DFT results

| Compound | Theory | Optimally tuned α_SR [%] | Wannier function spread (tuning orbital) [Å²] |
|---|---|---|---|
| perovskite CaPbO3 | an optimally tuned hybrid (PBE-based) | 19.5 | 1.09 |